DFT results

A sheet of VSnPt2Se8 [C2/m] (2 layers) was studied in BEEF-vdW, where its largest spin moment on one atom equals 1.171 μB. Within r2SCAN+rVV10, a Te atom occupying a Cl lattice site (TeCl) in MnMgCs2Cl6 [I4/mmm] (site fraction 1/18) is found to have a largest spin moment on one atom of 4.574 μB. A neutral P monovacancy (VP) (site 6 of 8) in AlGa5In2P8 [P3m1] (simulation box of 48 atoms) was studied in PBE0, where its largest spin moment on one atom equals 0.116 μB. A S atom occupying a Br lattice site (SBr) in AgRbH2Br4 [I222] (site fraction 1/16) was studied in r²SCAN (remark: doubtful: the result may have an error that comes from the set-up or the analysis), where its largest spin moment on one atom equals 0.171 μB. Within r²SCAN, RhNaF6 (001) [Fm-3m] (d_slab = 4.2 Å) is found to have a largest spin moment on one atom of 1.107 μB. A K atom occupying a Ba lattice site (KBa) (site 2 of 2) in Fe2ZrBa3O9 [P-3m1] (site fraction 1/9) was studied in r²SCAN (remark: doubtful: the cells may differ in a second way, such as a distortion that only some of them made, so their differences needn't come from the stated change), where its largest spin moment on one atom equals 3.788 μB. AlCoIrTa [R3m] was studied in PBEsol+SOC, where its largest spin moment on one atom equals 1.266 μB and its largest orbital moment on one atom, in size equals 0.061 μB. Within PBEsol, double perovskite FeCa2SbO6 (remark: not the ground state) is found to have a largest spin moment on one atom of 3.892 μB. Within PBEsol, Pt substituting for Ni (next to 6 Cu and 6 Ni) in NiCu3Al2 [P3m1] (25% Pt) (remark: doubtful) is found to have a largest spin moment on one atom of 0.276 μB. Al4NiCo2Ru [C2] was studied in r²SCAN (remark: doubtful), where its largest spin moment on one atom equals 0.836 μB. Within HSE06, MoFr2OCl5 (100) [I4mm] (d_slab = 3.6 Å) is found to have a largest spin moment on one atom of 0.485 μB. β2-UNa2F6 was studied in r2SCAN-L, where its largest spin moment on one atom equals 1.967 μB. The (10-10) surface of Rb2LiCrBr6 [P-3m1] (12.6 Å film) was studied in HSE06, where its largest spin moment on one atom equals 3.029 μB. VNbI6 [P-31m] was studied in r2SCAN+D3(BJ)-ATM, where its largest spin moment on one atom equals 2.578 μB. Within BLYP, ReCoBa2O6 [Fm-3m] (remark: not the ground state) is found to have a largest spin moment on one atom of 2.227 μB. Within rVV10, VMo3SeTe7 [P3m1] (remark: doubtful: the moment doesn't fit the electron count, so bands are partly filled on this k-mesh) is found to have a largest spin moment on one atom of 0.990 μB.